- TaNbPd4 [#47]: PET-OMAD-S (machine-learned potential) shear modulus (Hill average) 80.93 GPa, Young's modulus (Hill average) 215.0 GPa, Poisson's ratio (Hill average) 0.328, longitudinal speed of sound in a polycrystal 4.998 km/s, transverse speed of sound in a polycrystal 2.527 km/s, elastic Debye temperature 339.9 K
- Y2ZnIn [#225], +1% biaxial strain in the (110) plane: TASK density of states within about 0.2 eV of the Fermi level 0.557 states/eV per atom, mean Fermi velocity 4.723 10⁵ m/s
- HfNiP [#187]: HSE06 density of states within about 0.2 eV of the Fermi level 0.428 states/eV per atom, mean Fermi velocity 5.274 10⁵ m/s
- Sn4SiGe5 [Imm2], -3% biaxial strain in the (010) plane: MACE-MPA-0 (machine-learned potential) volume 26.6 Å³/atom
- MgHfIr2 [#225]: PET-OMAD-S (machine-learned potential) shear modulus (Hill average) 85.97 GPa, Young's modulus (Hill average) 224.5 GPa, elastic constant C11 266.3 GPa, elastic constant C12 155.8 GPa, elastic constant C44 115.6 GPa, Poisson's ratio (Hill average) 0.306
- tantalum pentoxide [#59], +1% uniaxial strain along [001]: DSH calculated band gap 5.10 eV; vs expt.: unstrained Ta2O5 (phase not stated): band gap 3.9 eV
- monoclinic AlNbO4 [C2/m], +2% biaxial strain in the (001) plane: PBEsol static permittivity 15.3; vs expt.: unstrained AlNbO4 (C2/m): static permittivity 12 (ceramic, at microwave frequency)
- ZrW2AlC2 [#194]: PBEsol phonon-limited resistivity at 300 K 66.0 μΩ cm
- Mg3SSe2 [#156]: PBEsol lowest optical phonon at the zone centre (negative if imaginary) 32.69 cm⁻¹, mean electronic relative permittivity 4.565, long-wavelength refractive index (mean over directions) 2.136, birefringence (extraordinary less ordinary index) 0.027
- LuSeF [#187]: PBEsol static permittivity 18.2
- Mg2Hg3Se3Te2 [#160]: B3PW91 calculated band gap 0.34 eV
- Zr2TiPd3Zn6 [Imm2]: SevenNet-0 (machine-learned potential) volume 16.0 Å³/atom